Computed values

| Crystal | Space group | Theory | Mean free path of electrons at 300 K in r2SCAN [nm] |
|---|---|---|---|
| AlGa | I4/mmm | phonons alone in r2SCAN, at 300 K | 11.2 |
| Be3Ni4Si | Im-3m | phonons alone in r2SCAN, at 300 K | 6.9 |
| LaP2Zn2 | P-3m1 | phonons alone in r2SCAN, at 300 K | 3.7 |
| B4P3TiV4 | P-6m2 | phonons alone in r2SCAN, at 300 K | 11.8 |
| LiMg2Pd2Sb2 | P-4m2 | phonons alone in r2SCAN, at 300 K | 14.5 |
| GaPd | P213 | phonons alone in r2SCAN, at 300 K | 12.0 |
| AlOs2Si | Fm-3m | phonons alone in r2SCAN, at 300 K | 11.5 |
| LiMgPdSn | F-43m | phonons alone in r2SCAN, at 300 K | 15.2 |
| LaSnZn | P-6m2 | phonons alone in r2SCAN, at 300 K | 4.6 |
| CaCu2Ge2 | I4/mmm | phonons alone in r2SCAN, at 300 K | 12.9 |
| As2LaNiRh | P4/nmm | phonons alone in r2SCAN, at 300 K | 3.5 |
| NiAs-type aluminium phosphide | P63/mmc | phonons alone in r2SCAN, at 300 K | 14.4 |